Simulation summary

Q: What does r2SCAN meta-GGA give for Y_Re at the (0001) I2 stacking fault in hexagonal rhenium (Re) (P6_3/mmc)?
A: The Bader charge of Y (on the site nearest the fault plane) is 1.49 e, the distance from Y to its nearest atom (on the site nearest the fault plane) is 2.885 Å, the Bader charge of Y (far from the fault) is 1.44 e, the distance from Y to its nearest atom (far from the fault) is 2.859 Å and the relaxation volume (far from the fault) is 10.1 Å³.

Task: estimate the r2SCAN meta-GGA result for Y dissolved interstitially in amorphous silicon nitride SiN:H with 20% H (charge state q = 0, lowest-energy site per supercell, averaged over supercells) (remark: the glass is a bond-switching model; the guest binds to a flaw of the glass in some cells).
Answer: Bader charge of Y 1.99 e and net spin moment 1 μB